DFT results

## wurtzite zinc(II) oxide, Li_Zn-Na_Zn pair, charge -1, spin 1/2, about C1 symmetry, nucleus: O with 2 Zn at 1.99 to 2.01 Å, 1 Li at 2.04 Å and 1 Na at 2.28 Å, with the most spin
PBEsol on HSE06 geometries results
isotropic hyperfine interaction with the oxygen-17 nucleus: -15.5 MHz
uniaxial hyperfine constant b of the oxygen-17 nucleus (A∥ = a + 2b): -54.0 MHz
quadrupolar coupling constant χ of oxygen-17: -3.77 MHz
spin-up minus spin-down electron count in the atom's Voronoi cell: 0.380 electrons

## hexagonal lanthana [P-3m1], N_O-Si_La pair, charge +1, spin 1/2, on the O site with 6 La at a mean 2.73 Å, about Cs symmetry, nucleus: La with 6 O at 2.35 to 2.88 Å and 1 N at 2.75 Å, 2.75 Å from the atom with the most spin, mean of 2 alike
PBEsol on HSE06 geometries results
remark: this charge is never the stable one
spin-up minus spin-down electron count in the atom's Voronoi cell: -0.002 electrons

## gaseous Cu(nacnac)(SMe2), name: (dimethyl sulfide)(N,N'-dimethyl-2,4-pentanediiminato)copper
ωB97M-V//ωB97X-D3(BJ) results
remark: not checked against measurements; the ion is at best metastable
vertical detachment energy of the anion (weakly bound fragments): 0.21 eV

## clean Cu(111), band of the bend of CH bonded to two C and Cu (the 8th highest in wavenumber of 8 such; one mode per cell) at the reacting site after the step RuCp2 → Ru(C5H5)* + C5H5*, cell area 0.9 nm²
r2SCAN+rVV10 results
remark: such values missed their lab check in r2SCAN+rVV10; the product may have lower forms
harmonic vibrational frequency: 692 cm-1
harmonic wavenumber with deuterium substituted for hydrogen: 511 cm-1